Crystal	Symmetry	Case	Method	Remark	Result
alpha-cristobalite SiO$_2$ (101) surface carrying 4.9 × 10¹⁴ single silanols/cm²	-	band of the O-H stretch of hydrogen-bonded OH bonded to Hf and Si (one mode per cell) at the reacting site after the step Ge-O-H* + HfCl4 → Ge-O-HfCl3* + HCl (earlier: GeCl4 binds at O-H and loses Cl as HCl, then H2O replaces the grafted group's Cl with OH, releasing HCl (three times)), simulation cell of 1.6 nm²	r²SCAN+rVV10	such values missed their lab check in r2SCAN+rVV10; the product may have lower forms; rough for a hydrogen-bonded group	band position with Morse anharmonic correction 3161 cm⁻¹
HfZrO4	Pc	Al on Zr's site, net spin 1 μB at charge 0 and 0 μB at charge -1	HSE06	the same atoms are lower as another defect	mass-weighted atomic displacement between the relaxed 0 and -1 charge states 3.21 amu^½ Å; maximum ionic displacement between the 0 and -1 charge states 0.21 Å
cubic yttrium oxide	-	nitrogen–nitrogen defect pair ($\mathrm{N_{O}}$–$\mathrm{N_{O}}$), q = +1, point group C2	RPBE at r²SCAN's lattice	-	nitrogen–nitrogen bond distance in the defect centre 1.391 Å
titanium trialuminide	I4/mmm	manganese diffusion via vacancies, starting from an Mn_Al–V_Al pair, whose minimum-energy arrangement puts Mn on the Ti sublattice	RPBE on r²SCAN geometries	not checked against measurements; a lower, disordered structure isn't counted; the host rearranges differently round the pair and the lone vacancy	solute–vacancy binding energy (positive = attractive) 0.14 eV